Calculated properties

At the DFT (r2SCAN) level, CaSc2Rh4Ge3(001) (P-4m2) (remark: perhaps lowered by a distortion) shows a surface energy of 0.62 J/m².
At the DFT (r2SCAN) level, the (010) surface of SrPbO3 (P-1) shows a surface energy of 0.72 J/m².
At the DFT (r2SCAN) level, EuMg2As2(20-21) (P-3m1) shows a surface energy of 0.79 J/m².
According to DFT (r2SCAN), NbSn(101) (Pnma) has a surface energy of 0.95 J/m².